First-principles data

Crystal  Space group  System  Theory  Calculated band gap [eV]
B2PSb  R3m  (11-20) surface, 5.2 Å film  rSCAN  0.00